Zr$_{2}$CP (P4/mmm) was studied in LDA, where its density of states within about 0.4 eV of the Fermi energy equals 0.333 states/eV per atom.